* SiH$_3$ adsorbed on Ru(10$\bar{1}$5) with an O precoverage of 8.9 nm⁻², 1.35 nm² surface supercell: RPBE//rev-vdW-DF2 (remark: the same calculation in rev-vdW-DF2 missed its lab check on clean surfaces; the layer rearranges into a higher form than its reference, and a lower one may exist; an adsorbed state may be short-lived; the search may have missed a lower arrangement of the layer) change in adsorption energy relative to the clean surface (positive = weaker binding) 0.94 eV
* N$_2$H$_4$ on C$_6$H$_6$-precovered Mo(110) (1.1 C$_6$H$_6$/nm²), 1.75 nm² surface supercell: r2SCAN+rVV10//rev-vdW-DF2 (remark: the same calculation in rev-vdW-DF2 missed its lab check on clean surfaces; the clean surface's cell may differ in width) change in adsorption energy relative to the clean surface (positive = weaker binding) 0.26 eV
* Rh(EtCp)(chd) adsorbed on Rh(111) precovered with 7.6 O per nm², 1.57 nm² cell, chd: 1,3-cyclohexadiene: optB88-vdW//rev-vdW-DF2 (remark: the same calculation in rev-vdW-DF2 missed its lab check on clean surfaces; the layer rearranges into a lower form than its reference; includes a transfer of charge that depends on the cell, and is probably overstated; the layer has a lower arrangement that the search missed; the search may have missed a lower arrangement of the layer; it binds differently on the clean surface) change in adsorption energy relative to the clean surface (positive = weaker binding) 0.00 eV
* SiH$_3$ adsorbate on a tetragonal WSi$_2$(112) slab with Si termination and a pre-existing F adlayer of 16.9 atoms nm⁻², 1.24 nm² surface supercell: RPBE//rev-vdW-DF2 (remark: the same calculation in rev-vdW-DF2 missed its lab check on clean surfaces; the surface itself rearranges; the layer rearranges into a higher form than its reference, and a lower one may exist; an adsorbed state may be short-lived; the layer has a lower arrangement that the search missed; may include a further rebuilding of the surface) change in adsorption energy relative to the clean surface (positive = weaker binding) 1.64 eV
* BH$_2$ adsorbed on Ir(211) with an F precoverage of 14.6 nm⁻², 1.09 nm² surface supercell: optB88-vdW//rev-vdW-DF2 (remark: the same calculation in rev-vdW-DF2 missed its lab check on clean surfaces; the layer rearranges into a higher form than its reference, and a lower one may exist; an adsorbed state may be short-lived; the layer has a lower arrangement that the search missed) change in adsorption energy relative to the clean surface (positive = weaker binding) 0.62 eV
* SiH3SiHSiH3 adsorbed on Ru/Si-terminated CsCl-type RuSi(110) precovered with 2.1 tmm per nm², 0.97 nm² cell, tmm: trimethylenemethane: optB88-vdW//rev-vdW-DF2 (remark: the same calculation in rev-vdW-DF2 missed its lab check on clean surfaces; the surface itself rearranges; a bond is so stretched that an adsorbate may be little more than its pieces; the layer rearranges into a higher form than its reference, and a lower one may exist; an adsorbed state may be short-lived) change in adsorption energy relative to the clean surface (positive = weaker binding) 0.25 eV
* Co(iPr-dad)2 adsorbed on Co/Si-terminated CoSi(100) precovered with 10.2 H per nm², 1.56 nm² cell, iPr-dad: 1,4-diisopropyl-1,4-diazabutadiene: RPBE//rev-vdW-DF2 (remark: the same calculation in rev-vdW-DF2 missed its lab check on clean surfaces; it binds differently on the clean surface) change in adsorption energy relative to the clean surface (positive = weaker binding) -0.42 eV
* Co(iPr-dad)2 adsorbed on Si-terminated CoSi2(111) precovered with 6.1 Co per nm², 1.49 nm² cell, iPr-dad: 1,4-diisopropyl-1,4-diazabutadiene: rev-vdW-DF2 (remark: this method missed its lab check on clean surfaces; it binds differently on the clean surface) change in adsorption energy relative to the clean surface (positive = weaker binding) -2.01 eV
* Cu(dmap) adsorbed on Al-terminated θ-CuAl2(001) precovered with 10.9 O per nm², 1.83 nm² cell, dmap: 1-dimethylamino-2-propoxide: optB88-vdW//rev-vdW-DF2 (remark: the same calculation in rev-vdW-DF2 missed its lab check on clean surfaces; the surface itself rearranges; the layer rearranges into a lower form than its reference; the clean surface's cell may differ in width; it binds differently on the clean surface) change in adsorption energy relative to the clean surface (positive = weaker binding) -0.17 eV
* Si$_2$Cl$_6$ adsorbed on a Ni/Si-terminated NiSi(111) slab already carrying 0.6 iPr-dad per nm², 1.54 nm² cell, iPr-dad: 1,4-diisopropyl-1,4-diazabutadiene: RPBE//rev-vdW-DF2 (remark: the same calculation in rev-vdW-DF2 missed its lab check on clean surfaces; the clean surface's cell may differ in width) change in adsorption energy relative to the clean surface (positive = weaker binding) 0.04 eV
* Ti(N(CH3)2)2Cl2 adsorbed on Al-terminated γ-TiAl(110) precovered with 3.7 N(CH3)2 per nm², 1.37 nm² surface supercell: r2SCAN+rVV10//rev-vdW-DF2 (remark: the same calculation in rev-vdW-DF2 missed its lab check on clean surfaces; the slab's lower magnetic state isn't used; it binds differently on the clean surface) change in adsorption energy relative to the clean surface (positive = weaker binding) 1.87 eV
* SiH$_3$N(CH$_3$)$_2$ on the Si-terminated (112) surface of tetragonal MoSi$_2$ bearing 4.0 N(CH$_3$)$_2$ species per nm², 1.24 nm² surface supercell: RPBE//rev-vdW-DF2 (remark: the same calculation in rev-vdW-DF2 missed its lab check on clean surfaces; it binds differently on the clean surface) change in adsorption energy relative to the clean surface (positive = weaker binding) 0.48 eV
* adsorbed SiCl on the Si-terminated (110) surface of Mo$_3$Si at a preadsorbed Si coverage of 14.8 atoms nm⁻², 1.35 nm² surface supercell: r2SCAN+rVV10//rev-vdW-DF2 (remark: the same calculation in rev-vdW-DF2 missed its lab check on clean surfaces; the layer has a lower arrangement that the search missed; the clean surface was searched harder than the layer) change in adsorption energy relative to the clean surface (positive = weaker binding) 0.51 eV
* C2 adsorbed on (110)-oriented, Al/Co-terminated CoAl after prior adsorption of 3.3 I atoms per nm², 0.91 nm² surface supercell: optB88-vdW//rev-vdW-DF2 (remark: the same calculation in rev-vdW-DF2 missed its lab check on clean surfaces; the program warned about an electronic state) change in adsorption energy relative to the clean surface (positive = weaker binding) -0.11 eV
* Ni(CH2CHCH2)Cp adsorbed on Ni-terminated δ-Ni2Si(100) (axes b < a < c) precovered with 13.4 Si per nm², 1.05 nm² cell: r2SCAN+rVV10//rev-vdW-DF2 (remark: the same calculation in rev-vdW-DF2 missed its lab check on clean surfaces; it binds differently on the clean surface) change in adsorption energy relative to the clean surface (positive = weaker binding) 0.97 eV
* atomic H adsorbed on Al-terminated RuAl(100) precovered with 2.5 (EtCp) per nm², 1.61 nm² surface supercell: r2SCAN+rVV10//rev-vdW-DF2 (remark: the same calculation in rev-vdW-DF2 missed its lab check on clean surfaces; the layer rearranges into a higher form than its reference, and a lower one may exist; the search may have missed a lower arrangement of the layer; the clean surface was searched harder than the layer; the clean surface's cell may differ in width) change in adsorption energy relative to the clean surface (positive = weaker binding) 0.45 eV